PBEsol on rescaled r2SCAN geometries predicts that the Si_Cu + O_i defect complex in copper (space group Fm$\bar{3}$m) (periodic simulation cell of 108 sites) (remark: not checked against measurements) has a binding energy E$_b$ in the most energetically favorable arrangement identified (positive values indicate attraction) of 0.646 eV.

r2SCAN predicts that the complex formed by two interstitial carbon atoms in iridium (space group Fm$\bar{3}$m) (108-atom host supercell, solutes separated by 2.85 Å, 2 host atoms adjacent to both, 6 iridium atoms around each carbon) (remark: not checked against measurements) has a binding energy (positive for attraction) of -0.203 eV.

RPBE on rescaled r2SCAN geometries gives the W_Al + O_i defect complex in aluminum (space group Fm$\bar{3}$m) (periodic simulation cell of 108 sites) (remark: not checked against measurements; takes r2SCAN's k-mesh correction, which is too large for this functional; may not be converged with the k-mesh) a binding energy E$_b$ in the most energetically favorable arrangement identified (positive values indicate attraction) of 0.085 eV.

HSE06+rVV10 on r2SCAN+rVV10 geometries predicts that isolated Cu atom on free-standing monolayer 1H-MoS$_2$ stretched biaxially by 2%, with two closest-spaced S vacancies on opposite faces (remark: the same calculation in r2SCAN+rVV10 missed its lab check) has a −ΔE$_{ads}$ at the most stable site, relative to the free atom of 3.20 eV, a transition-state energy for penetration relative to the free atom of -1.12 eV, a ΔE at the most stable site, relative to an adatom on the defect-free sheet of -1.57 eV and a transition-state energy for passing through the sheet, relative to an adatom on the pristine sheet of 0.51 eV.

r2SCAN predicts that the H_i-O_i defect pair in copper dialuminide (space group I4/mcm) (structure: θ phase, supercell: 96 sites, pair distance: 4.39 Å, shared host neighbours: none, H coordination: 2 Al, O coordination: 4 Al) (remark: not checked against measurements) has a binding energy (positive for attraction) of 0.023 eV.

r2SCAN+rVV10 predicts that one Ti atom on free-standing monolayer h-BN with a 21.8° tilt boundary of pentagons and heptagons, with N-N bonds (remark: this method missed its lab check) has a −ΔE$_{ads}$ at the most stable site, relative to the free atom of 3.42 eV, a most favorable site energy measured from bulk titanium of 1.45 eV and a ΔE at the most stable site, relative to an adatom on the defect-free sheet of -2.59 eV.

rev-vdW-DF2 on r2SCAN+rVV10 geometries gives single Al atom on suspended 1H-MoS$_2$ monolayer with a 21.8° 5-7 tilt grain boundary having S-S bonds (remark: the same calculation in r2SCAN+rVV10 missed its lab check) a −ΔE$_{ads}$ at the most stable site, relative to the free atom of 3.80 eV and a ΔE at the most stable site, relative to an adatom on the defect-free sheet of -2.30 eV.

r2SCAN+rVV10 gives one Ru atom on free-standing monolayer 1H-MoSe2 with a vacancy of one Mo and all its six Se neighbours (remark: this method missed its lab check; includes a lasting relaxation of the sheet; the empty opening is metastable; a lower state that displaces an atom of the sheet isn't counted) a −ΔE$_{ads}$ at the most stable site, relative to the free atom of 6.55 eV, a most favorable site energy measured from bulk ruthenium of 0.13 eV and a ΔE at the most stable site, relative to an adatom on the defect-free sheet of -4.08 eV.

rev-vdW-DF2 on r2SCAN+rVV10 geometries predicts that single Zr atom on suspended 1H-MoS$_2$ monolayer with a 21.8° 5-7 tilt grain boundary having S-S bonds (remark: the same calculation in r2SCAN+rVV10 missed its lab check) has a −ΔE$_{ads}$ at the most stable site, relative to the free atom of 8.21 eV, a transition-state energy for penetration relative to the free atom of -6.52 eV, a ΔE at the most stable site, relative to an adatom on the defect-free sheet of -4.81 eV and a transition-state energy for passing through the sheet, relative to an adatom on the pristine sheet of -3.12 eV.

HSE06+rVV10 on r2SCAN+rVV10 geometries gives one Pb atom on free-standing graphene with a six-atom hole (one ring) whose 6 rim atoms are replaced by O (remark: the same calculation in r2SCAN+rVV10 missed its lab check) a −ΔE$_{ads}$ at the most stable site, relative to the free atom of 0.80 eV and a ΔE at the most stable site, relative to an adatom on the defect-free sheet of -0.34 eV.

r2SCAN+rVV10 gives an isolated Zr atom on unsupported graphene with a carbon divacancy (remark: this method missed its lab check) a −ΔE$_{ads}$ at the most stable site, relative to the free atom of 8.13 eV, a transition-state energy for penetration relative to the free atom of -5.77 eV, a most favorable site energy measured from bulk zirconium of -2.17 eV, a relative energy of the pass-through transition state (zero: Zr atom in its bulk) of 0.19 eV, a ΔE at the most stable site, relative to an adatom on the defect-free sheet of -6.27 eV and a transition-state energy for passing through the sheet, relative to an adatom on the pristine sheet of -3.90 eV.